| Formula | Space group | System | Method | Remark | Result |
|---|---|---|---|---|---|
| amorphous In-Ga-Zn oxide (In:Ga:Zn = 5:1:3) | - | In atom (bonded to 5 O; 3.89 Å from the defect) at an O vacancy holding one H (charge -1; as H on metal; the missing O was bonded to 1 Ga and 2 Zn; nearest metals In at 1.6 Å, In at 1.8 Å, Zn at 1.9 Å, Zn at 3.5 Å and In at 3.6 Å) | LAK on r2SCAN geometries | such values missed their lab check, which had only other elements; a learned potential made the glass; it may ionize in a larger cell; metals trap two of the electrons, and in HSE06 such forms are almost never as stable as charge +1 | ¹¹⁵In NQCC (C_Q) -190 MHz |
| fourth transition state in the aqueous cleavage of the Si-O bond of SiF3-OSiH3 (a cluster model of SiO2) by H2PO4⁻ | - | 3 further explicit waters, etchant at 1 mol/L, associative path; at this point: H transfer | ωB97M-V/SMD//B3LYP-D4 | - | Si-O Wiberg bond order (bond to the leaving group) 0.44; central Si atomic charge (IAO) 1.93 e; q_IAO(leaving O) -0.93 e |
| La3HfBi5 | P63/mcm, #193 | r2SCAN structure | r2SCAN + spin-orbit coupling + Boltzmann transport with a constant mean free path | not checked against measurements; without dispersion, so weakly bound layers or chains may lie too far apart | orbital MR (B ⊥ I, Bλ = 100 T nm, three-axis average) 1.0 %; orbital MR (B ⊥ I, Bλ = 1000 T nm, three-axis average) 27 %; three-axis-averaged longitudinal orbital magnetoresistance at Bλ = 100 T·nm 0.52 %; three-axis-averaged longitudinal orbital magnetoresistance at Bλ = 1000 T·nm 8.5 % |
| subsurface B interstitial at the Si-terminated C54 TiSi2(111) surface | - | axes a < b < c, 1.5 B atoms/nm², most stable site up to 2.15 Å deep | rev-vdW-DF2 | the clean surface is partly reconstructed | max. host atom displacement 0.53 Å; host-lattice strain energy 1.06 eV |
| β-silicon nitride | - | O(i)–Ge(Si) center, charge -1, spin 1/2, about C1 symmetry, nucleus: Ge with 4 N at 1.82 to 1.83 Å, part of the defect, 2.71 Å from the atom with the most spin | DD-PBE0 on HSE06 geometries | this charge is never the stable one | e²qQ/h of ⁷³Ge 11.0 MHz; site spin magnetisation (Voronoi-cell integration) -0.004 electrons |
| non-crystalline In–Ga–Zn oxide with [In]:[Ga]:[Zn] = 10:1:1 | - | In atom (bonded to 6 O; 3.64 Å from the defect) at an O vacancy (charge 0; the missing O was bonded to 3 In; nearest metals In at 1.7 Å, In at 2.1 Å, In at 2.1 Å, In at 3.1 Å and In at 3.6 Å) | DFT-r2SCAN | not checked against measurements; a learned potential made the glass; with the core hole its sign may differ | initial-state ΔBE(In 1s) vs. the In mean in the defect-free film -0.27 eV; ΔEB(In 1s, initial state) with respect to the same site in the defect-free cell 0.00 eV |
| C on Se's site beside a vacancy of Se in the same plane in free-standing monolayer 2H-WSe2 | - | - | DFT-HSE06 | not checked against measurements | pairing energy (neutral defects, energy cost of separating the pair) -0.04 eV |
| titanium (Ti) | P63/mmc, #194 | in shear on (10-10) along [-12-10], other stresses relaxed | DFT-r2SCAN | in r2SCAN the structure is unstable, or nearly so, even before it's strained | strain perpendicular to the slip plane at a shear strain of 12.2% 3.0 %; strain perpendicular to the slip plane at a shear strain of 14% 4.1 % |
| bare Ru(0001) | - | gain peak (mostly the scissor of NH2 bonded to two Ru) in the infrared difference spectrum (after less before, reacting groups only, field normal to the surface, 20 cm-1 line width) of the step NH3 → NH2* + H* (NH3 dissociates at a bond to H), 1.0 nm² cell | r2SCAN+rVV10 | not checked against measurements; the product may have lower forms | increase in infrared intensity per cell (equivalent single line of the same height) 30 km/mol |
| F on O's site in amorphous In-Ga-Zn oxide (In:Ga:Zn = 1:3:2) | - | at an O site originally bonded to Ga at 1.87 Å, In at 2.07 Å, In at 2.07 Å | HISS | a learned potential made the glass; not checked against measurements; one site in one model; the ion has left its site, so it's more like an interstitial near a neutral vacancy | (+1/-1) CTL below the CBM 0.02 eV |
| unsupported (111) nanosheet comprising 5 cationic layers of orthorhombic Pca21-ZrO2 | - | polar axis c, at -3% biaxial strain, with 1 × (OH⁻ added on the positive face and H⁺ added on the negative face) per 43 Å² cell | r2SCAN+rVV10 | not checked against measurements | in-plane stress along the 6.96 Å cell edge in the bulk crystal at the same strain (tensile positive) -12.32 GPa; σyy of the identically strained bulk (in-plane y ⊥ 6.96 Å lattice vector, tensile > 0) -14.20 GPa; magnitude of the in-plane shearing stress parallel to the cell's 6.96 Å side in a bulk crystal under identical strain 1.09 GPa; σ_surf along the 6.96 Å cell vector (tension-positive convention) 5.79 N/m; surface stress perpendicular to the 6.96 Å cell edge (tensile positive) 3.23 N/m; magnitude of the surface shear stress along the 6.96 Å cell edge 0.16 N/m |
| Si3N4/Al0.25Ga0.75N (polar faces) | - | Al atom (bonded to 4 N at 1.85 to 1.92 Å; 0.8 Å into the Al0.25Ga0.75N from the interface at the metal face (0001) of Al0.25Ga0.75N) in a stack | HSE06 ΔSCF | atoms' shifts narrowly missed their lab check; one small model of the interface; the frozen core made Al's shifts 12% off in test molecules | aluminum 2p binding energy minus its average over the interior of the Al0.25Ga0.75N -0.09 eV |
| amorphous InGaZnO4 of low density (4.75 g/cm³) | - | O atom (neighbours Ga at 1.82 Å (which has 4 O), In at 2.14 Å (4 O), In at 2.15 Å (5 O); 2.72 Å from the defect) at an O vacancy (charge +1; the missing O was bonded to 1 In, 1 Ga and 1 Zn; nearest metals In at 1.7 Å, Zn at 1.9 Å, Ga at 2.7 Å, Zn at 2.9 Å and Zn at 3.6 Å) | HSE06 on r2SCAN geometries | not checked against measurements; a learned potential made the glass; this form is never the stable one in HSE06 | isotropic ¹⁷O hyperfine constant a_iso -103 MHz; oxygen-17 principal hyperfine parameter A of smallest magnitude -92.0 MHz; intermediate-magnitude principal component of the oxygen-17 hyperfine interaction -92.0 MHz; principal ¹⁷O HFCC (largest in magnitude) -125 MHz |
| OH-terminated α-cristobalite SiO2(101), 4.9 single SiOH/nm² | - | reaction O-Si(nPr)Cl2* + H2O → O-Si(nPr)Cl(OH)* + HCl (co-reactant's ligand exchange; following O-H* + Si(nPr)Cl3 → O-Si(nPr)Cl2* + HCl; the grafted Si is bonded to one O of the surface), 1.63 nm² cell | transition-state theory on r2SCAN+rVV10 | this method missed its lab check on barriers | lg(r/s⁻¹) per free surface site, gas → TS, 1 Torr, 100 °C -0.3; lg(r/s⁻¹) per free surface site, gas → TS, 1 Torr, 200 °C 0.1; lg(r/s⁻¹) per free surface site, gas → TS, 1 Torr, 300 °C 0.4; lg(r/s⁻¹) per free surface site, gas → TS, 1 Torr, 400 °C 0.6; base-10 logarithm of the rate constant (s⁻¹) at 100 °C, with the adsorbed state as the initial state 3.0; base-10 logarithm of the rate constant (s⁻¹) at 200 °C, with the adsorbed state as the initial state 4.9 |
| hydrogen-terminated silicon (111) surface with a single hydrogen atom on every outermost silicon atom | - | ordered monolayer of the alkyne C10H18 (Si-H* + R-C≡CH → Si-CH=CHR*, R = octyl), 3.91 molecules per nm², 2 per cell | BEEF-vdW on rev-vdW-DF2 geometries | not checked against measurements | SAM formation energy per molecule vs the unfunctionalized surface and gas-phase precursor (negative if exothermic) -2.39 eV |
| non-crystalline In–Ga–Zn oxide with [In]:[Ga]:[Zn] = 2:1:1 | - | O atom (bonded to 1 In, 1 Ga and 1 Zn; 2.25 Å from the defect) at interstitial H (charge -1; as a hydroxyl; nearest metals Ga at 2.4 Å, In at 2.5 Å, In at 2.6 Å, Zn at 2.7 Å and In at 3.0 Å) | HSE06 on r2SCAN geometries | such values missed their lab check; a learned potential made the glass; it may ionize in a larger cell; metals trap two of the electrons, and in HSE06 such forms are almost never as stable as charge +1 | ¹⁷O quadrupole coupling C_Q (eQV_zz/h) 4.67 MHz |
| ScNiGe | Pnma | r2SCAN structure, axes b < a < c | LAK | - | Sharvin conductance per unit area through the (001) plane 0.292 ×10¹⁵ S/m²; Sharvin conductance per unit area through the (100) plane 0.400 ×10¹⁵ S/m²; Sharvin conductance per unit area through the (010) plane 0.607 ×10¹⁵ S/m²; Sharvin conductance per unit area through the (110) plane 0.546 ×10¹⁵ S/m²; Sharvin conductance per unit area through the (101) plane 0.368 ×10¹⁵ S/m²; Sharvin conductance per unit area through the (011) plane 0.550 ×10¹⁵ S/m² |
| heavily Ta-doped ZnO (P6₃mc) at a doping level of 8.8×10²⁰ cm⁻³ (2.08% of Zn replaced) | - | periodic array of neutral dopants, at the undoped r2SCAN lattice, site symmetry 3m, no spin-orbit coupling | LAK on r2SCAN geometries | the same calculation in HSE06 missed its lab check | calculated bandgap shift of the undoped host with the same number of added electrons and a uniform compensating background -0.006 eV; blue shift of the absorption edge of the undoped host at the same electron concentration in jellium 1.136 eV; optical effective mass for the same electron doping modelled by a uniform neutralising background instead of dopants 0.438 mₑ; unscreened Drude plasma energy with the dopants replaced by jellium at the same free-electron density 1.67 eV |
| OH-terminated amorphous HfO2 (6.7 OH nm⁻²) | - | reaction Hf(NEtMe)4 → HfC12H32N4(H)* (in which the surface's O-H bond parts, with what it took from the surface in brackets; Hf(NEtMe)4 = tetrakis(ethylmethylamido)hafnium) at a full inhibitor layer of bis(dimethylamino)dimethylsilane (bound by SiMe2(NMe2)2 + H* → SiC4H12N* + C2H7N; 1.7 per nm²), less one molecule per cell,, 1.19 nm² cell | HSE06-D3(BJ)//r2SCAN+rVV10 | not checked against measurements; crowded by its periodic images; one patch of a glass that a learned potential made | activation energy Ea referenced to the adsorbed state 0.12 eV |
| oxygen vacancy near the a-HfO2/a-In2O3 interface | - | 6.5 Å into the amorphous In2O3 from interface 2, total charge 0, reaction: the O vacancy + H2 → 2 H on its cations | r2SCAN+rVV10 + transition-state theory with a kT/h prefactor | one path at one site in one model; not checked against measurements | log10 kf (kf in s⁻¹, ZPE-corrected) at 125 °C 8.7; log10 kf (kf in s⁻¹, ZPE-corrected) at 400 °C 10.7; log10(k_rev/s⁻¹) with zero-point energy correction at 125 °C 4.6; log10(k_rev/s⁻¹) with zero-point energy correction at 400 °C 8.3 |
| elementary step AlH(CH3)2* → AlH(CH3)* + CH3* on Al3Sc(111) with mixed Al/Sc termination | - | - | rev-vdW-DF2 | - | Al-C bond length in the transition state (breaking bond) 2.63 Å; magnitude of the TS imaginary frequency with the slab atoms held fixed 152 cm⁻¹; net adsorbate charge at the transition state from Bader analysis -0.93 e; zero-point energy correction to the forward activation energy 0.01 eV |
| gas-phase reaction Si(CH3)3(N(CH3)2) + cyclo[CH2SiH2CH2SiH2] → Si(CH3)3(CH2SiH2CH2SiH2N(CH3)2) | - | second reactant: a molecular model of a carbosilane ring of two Si; surface modeled: a low-k organosilicate | ωB97X-D3(BJ) | - | entropy change from separated reactants to the transition state on the singlet potential energy surface at 298 K and 1 bar -221.8 J/(mol K); ΔE_ZPE (singlet TS minus separated reactants) 13.9 kJ/mol |
| Ge interstitial in a-Al2O3 | - | charge +2, mean over cells' lowest sites | DFT-r2SCAN | a learned potential made the glass | Bader charge on the Ge atom 1.31 e; total magnetic moment 0 Bohr magnetons |
| the aqueous cleavage of the In-As bond of In(OH)2(H2O)-AsH2 (a cluster model of InAs) by HCl | - | 3 further explicit waters, etchant at 1 mol/L, its parts already together, a path on which the metal first binds the new group | DLPNO-CCSD(T)/CBS//B3LYP-D4 plus ωB97M-V/SMD solvation | this method missed its lab check; the metal has fewer neighbors than in many solids, so may react far more easily than its film; the metal may hold too few waters; ωB97M-V's barriers on metals are below measured ones | free energy of activation ΔG_act (25 °C, max. rise from reactants or any prior minimum) 108.0 kJ/mol; base-10 logarithm of the per-bond Eyring rate in s⁻¹ at 25 °C and a pre-associated etchant concentration of 1 mol L⁻¹ -6.1 |
| sphalerite zinc telluride | - | Ga(Zn) | DD-RSH-CAM | this method missed its lab check | highest stable charge q 1 e; lowest stable charge state -1 e |
| molybdenum disilicide (MoSi2) | I4/mmm, #139 | C11b structure, in uniaxial strain normal to (001), lateral lattice held | RPBE | past the first instability in r2SCAN | true tensile stress σ at ε = 12% 31.4 GPa; true tensile stress σ at ε = 15% 33.4 GPa; true tensile stress σ at ε = 18% 33.9 GPa; true tensile stress σ at ε = 21% 32.9 GPa |
| Mo(OH)Cl3(ads) → MoCl3(ads) + OH(ads) on Mo(110) | - | - | rev-vdW-DF2 | this method puts whole depositions too far uphill | surface reaction energy ΔE, each adsorbate in its own cell 0.41 eV |
| wurtzite-structure AlN | - | (0001) film at -2% biaxial strain, uniform polarization reversal through the layered hexagonal structure | DFT (LDA) | not checked against measurements | barrier height for polarization switching 583.8 meV per formula unit |
| alpha-aluminum oxide | - | H(i)–Mg(Al) center, charge -1, spin 1/2, about C3 symmetry, nucleus: Mg with 1 H at 1.90 Å and 6 O at 1.99 to 2.07 Å, part of the defect, 1.9 Å from the atom with the most spin | PBEsol on HSE06 geometries | this charge is never the stable one; the isotropic part lacks core polarization | ²⁵Mg isotropic hyperfine coupling constant 0.67 MHz; ²⁵Mg axial hyperfine parameter b (A∥ = a + 2b) -0.95 MHz |
| gas-phase reaction WCp2H2 + H2 → WCpH3 + CpH | - | - | PBE0-D3(BJ) | not checked against measurements; a ground state's spin is unsure | ΔH_rxn at 298 K 328.7 kJ/mol; ΔS(298 K, 1 bar) for the reaction 113 J/(mol K) |
| perovskite SrTiO3 | - | (111) film clamped to the lattice of SrNbO3, space group Cc | r2SCAN+rVV10 | not checked against measurements | effective CN of Ti atoms 5.4; maximum Ti displacement from the ideal position 0.18 Å; maximum O displacement from the ideal position 0.14 Å |
| gas-phase reaction Si(SiH3)Cl3 → Si(SiH3)Cl2 + Cl | - | - | a collision-limit estimate on PBE0-D3(BJ) | not checked against measurements | maximum possible log10 k∞ at 200 °C, k∞ in s⁻¹ -30.6; maximum possible log10 k∞ at 300 °C, k∞ in s⁻¹ -22.2; maximum possible log10 k∞ at 400 °C, k∞ in s⁻¹ -16.3 |